Simulation summary

Q: What does DFT (r2SCAN) give for an O guest atom in an interstitial hole of the asymmetric 86° (8 -9 1 5)/(4 -3 -1 -15) grain boundary of A3 (hcp) Ru (site ranked 2 of 143 by stability with a machine-learned interatomic potential (1 = most stable), 0.97 solute atoms/nm²) (remark: not checked against measurements)?
A: The segregation energy from its most stable site in bulk Ru (negative if bound) is -2.11 eV.